First-principles data

Lu<sub>3</sub>Ru<sub>2</sub>Al (space group P4/mmm, No. 123) (-3.6% equibiaxial strain in (001)) was studied in PBEsol, where its volume equals 18.4 Å³ per atom. Within PBEsol, Co<sub>4</sub>PdCu (space group P-6, No. 174) (uniaxially strained by +1.6% along [11-20], zero transverse strain) is found to have a mean distance to the nearest neighbour of 2.495 Å, a shortest distance from Co to its first shell of neighbours of 2.476 Å and a longest distance from Co to its first shell of neighbours of 2.664 Å.